Relaxed structures from a DFT study of perovskite SrHfO3 with 2 In for Hf and 1 O vacancy in 8 formula units; lowest arrangement found, stress-free

They can include metastable forms, forms that only their symmetry keeps from distorting, and reference structures, such as a clean host or a free molecule. Many lattices were held, and may come from another functional. Learned potentials proposed many of the starting structures, and made any amorphous part.

A crystal, started in the perovskite structure (6 Hf, 2 In, 23 O and 8 Sr atoms), loosely relaxed in PBEsol with the lattice free:
39
Lattice="8.1627 -0.0223 0.0083 -0.0223 8.1651 0.0006 0.0083 0.0006 8.1503" pbc="T T T"
O 1.761 1.795 0.005
O 6.241 2.459 0.032
O 5.787 5.939 0.024
O 2.275 6.457 0.005
Sr 4.202 4.067 0.079
Sr 4.239 7.994 0.08
O 4.091 1.719 1.69
O 0.003 5.827 1.704
O 6.44 0.004 1.755
O 2.317 4.081 1.76
Hf 2.074 2.039 2.035
Hf 2.021 6.121 2.04
Hf 6.107 2.045 2.057
Hf 6.152 6.136 2.058
O 0.009 2.322 2.327
O 4.085 6.409 2.276
O 1.727 8.155 2.341
O 5.855 4.099 2.369
Sr 3.927 0.039 4.008
O 2.581 2.211 4.042
Sr 8.01 4.209 4.028
Sr 8.087 0.202 4.099
O 5.777 1.681 4.066
Sr 3.991 4.227 4.086
O 1.837 5.761 4.071
O 6.504 6.375 4.086
O 0.015 2.46 5.652
O 4.091 6.451 5.803
O 1.836 8.15 5.794
O 5.711 4.135 5.861
In 1.969 2.086 6.065
In 6.221 2.092 6.102
Hf 2.07 6.122 6.111
Hf 6.112 6.137 6.12
O 2.5 4.105 6.425
O 0.01 5.875 6.415
O 6.291 0.012 6.5
Sr 0.157 3.977 8.123
Sr 0.106 8.034 8.143

A crystal, started in the perovskite structure (Hf6In2Sr8O23), relaxed in PBEsol with the lattice free:
{"group": "Pm", "cell": {"a": 8.158, "b": 8.15, "c": 8.174, "beta": 90.5}, "sites": [["Hf", "2c", 0.2569, 0.2528, 0.2454], ["Hf", "2c", 0.7564, 0.2523, 0.7454], ["Hf", "2c", 0.7568, 0.2489, 0.2456], ["In", "2c", 0.2507, 0.237, 0.7394], ["O", "1a", 0.2225, 0, 0.6679], ["O", "1a", 0.3023, 0, 0.267], ["O", "1a", 0.7282, 0, 0.1996], ["O", "1a", 0.8017, 0, 0.7738], ["O", "1b", 0.2093, 0.5, 0.2111], ["O", "1b", 0.7046, 0.5, 0.7192], ["O", "1b", 0.786, 0.5, 0.2846], ["O", "2c", 0.0023, 0.3091, 0.719], ["O", "2c", 0.0064, 0.2097, 0.2773], ["O", "2c", 0.2214, 0.2226, 0.996], ["O", "2c", 0.2888, 0.3064, 0.4916], ["O", "2c", 0.5073, 0.2224, 0.7842], ["O", "2c", 0.5075, 0.2902, 0.2146], ["O", "2c", 0.7244, 0.2112, 0.4955], ["O", "2c", 0.786, 0.289, 0.9971], ["Sr", "1a", 0.4886, 0, 0.0041], ["Sr", "1a", 0.4926, 0, 0.5116], ["Sr", "1a", 0.9799, 0, 0.5], ["Sr", "1a", 0.9973, 0, 0.0158], ["Sr", "1b", 0.0081, 0.5, 0.982], ["Sr", "1b", 0.0263, 0.5, 0.481], ["Sr", "1b", 0.523, 0.5, 0.4712], ["Sr", "1b", 0.5352, 0.5, 0.9904]]}

A crystal, started in the perovskite structure (Hf6In2Sr8O23), relaxed in r2SCAN+rVV10 with the lattice free:
{"group": "Pm", "cell": {"a": 8.164, "b": 8.153, "c": 8.179, "beta": 90.34}, "sites": [["Hf", "2c", 0.2568, 0.2529, 0.2456], ["Hf", "2c", 0.7566, 0.2526, 0.7451], ["Hf", "2c", 0.7568, 0.2484, 0.245], ["In", "2c", 0.251, 0.2388, 0.7398], ["O", "1a", 0.2219, 0, 0.6771], ["O", "1a", 0.2993, 0, 0.2674], ["O", "1a", 0.7283, 0, 0.2011], ["O", "1a", 0.7985, 0, 0.7726], ["O", "1b", 0.2115, 0.5, 0.213], ["O", "1b", 0.7073, 0.5, 0.7188], ["O", "1b", 0.7853, 0.5, 0.2812], ["O", "2c", 0.0026, 0.3072, 0.7194], ["O", "2c", 0.0063, 0.2114, 0.2761], ["O", "2c", 0.2231, 0.2266, 0.9959], ["O", "2c", 0.2879, 0.3045, 0.492], ["O", "2c", 0.507, 0.2252, 0.7822], ["O", "2c", 0.5074, 0.2882, 0.2154], ["O", "2c", 0.7255, 0.2128, 0.4951], ["O", "2c", 0.7853, 0.2865, 0.9964], ["Sr", "1a", 0.4902, 0, 0.0021], ["Sr", "1a", 0.493, 0, 0.5113], ["Sr", "1a", 0.9833, 0, 0.5001], ["Sr", "1a", 0.999, 0, 0.0118], ["Sr", "1b", 0.0075, 0.5, 0.9848], ["Sr", "1b", 0.0233, 0.5, 0.4812], ["Sr", "1b", 0.5227, 0.5, 0.4724], ["Sr", "1b", 0.5314, 0.5, 0.9906]]}

A crystal, started in the perovskite structure (Hf6In2Sr8O23), relaxed in LDA with the lattice free:
{"group": "Pm", "cell": {"a": 8.086, "b": 8.073, "c": 8.102, "beta": 90.54}, "sites": [["Hf", "2c", 0.257, 0.2527, 0.2457], ["Hf", "2c", 0.7565, 0.2522, 0.7453], ["Hf", "2c", 0.7569, 0.2488, 0.2453], ["In", "2c", 0.2508, 0.2378, 0.7397], ["O", "1a", 0.2224, 0, 0.6689], ["O", "1a", 0.3046, 0, 0.2669], ["O", "1a", 0.7274, 0, 0.1965], ["O", "1a", 0.8028, 0, 0.7748], ["O", "1b", 0.2068, 0.5, 0.2121], ["O", "1b", 0.7035, 0.5, 0.7175], ["O", "1b", 0.7873, 0.5, 0.2866], ["O", "2c", 0.0025, 0.3097, 0.7179], ["O", "2c", 0.0065, 0.2076, 0.2785], ["O", "2c", 0.22, 0.2229, 0.9959], ["O", "2c", 0.2901, 0.3065, 0.4921], ["O", "2c", 0.507, 0.2222, 0.7859], ["O", "2c", 0.5074, 0.2921, 0.2133], ["O", "2c", 0.7229, 0.2093, 0.4953], ["O", "2c", 0.7872, 0.291, 0.9968], ["Sr", "1a", 0.4872, 0, 0.0041], ["Sr", "1a", 0.4916, 0, 0.513], ["Sr", "1a", 0.979, 0, 0.5016], ["Sr", "1a", 0.997, 0, 0.0166], ["Sr", "1b", 0.0096, 0.5, 0.9807], ["Sr", "1b", 0.0273, 0.5, 0.4804], ["Sr", "1b", 0.5239, 0.5, 0.4698], ["Sr", "1b", 0.5354, 0.5, 0.9884]]}
